We ran PBE0-D3(BJ)//ωB97X-D3(BJ) on the gas-phase dissociative ionization e⁻ + MgH(NEtMe) → Mg(NEtMe)⁺ (rearranged) + H + 2 e⁻ (remark: not checked against measurements) and found that its thermochemical threshold energy at 0 K is 9.50 eV.
We ran r2SCAN-D4//ωB97X-D3(BJ) on Br⁻ production by DEA to gas-phase CrBr2 with CrBr as the neutral fragment (remark: not checked against measurements) and found that its thermochemical threshold energy at 0 K is -0.08 eV.
We ran B2GP-PLYP-D3(BJ)//ωB97X-D3(BJ) on the formation of rearranged Co(O2CH)⁻ and neutral O2CH by DEA to gaseous Co(O2CH)2 (remark: not checked against measurements) and found that its thermochemical threshold energy at 0 K is 3.82 eV.
We ran PBE0-D3(BJ)//ωB97X-D3(BJ) on the electron-induced heterolytic cleavage AsF3 → AsF2⁺ + F⁻ in the gas phase (remark: not checked against measurements) and found that its thermochemical threshold energy at 0 K is 10.76 eV.
When Br⁻ production by DEA to gas-phase PHBr2 with PHBr as the neutral fragment is calculated with PBE0-D3(BJ)//ωB97X-D3(BJ) (remark: not checked against measurements), the thermochemical threshold energy at 0 K is -0.58 eV.
When the gas-phase dissociative ionization e⁻ + SnH2I → SnH2 + I⁺ + 2 e⁻ is calculated with ωB97M-V//ωB97X-D3(BJ) (remark: not checked against measurements), the thermochemical threshold energy at 0 K is 11.96 eV.
We ran PBE0-D3(BJ)//ωB97X-D3(BJ) on the gas-phase dissociative ionization e⁻ + RhF(NH2) → RhF⁺ + NH2 + 2 e⁻ (remark: not checked against measurements; a ground state's spin is unsure) and found that its thermochemical threshold energy at 0 K is 11.93 eV.
We ran ωB97M-V//ωB97X-D3(BJ) on the gas-phase dissociative ionization e⁻ + GaCpMe → GaMe + Cp⁺ + 2 e⁻ (remark: not checked against measurements) and found that its thermochemical threshold energy at 0 K is 9.49 eV.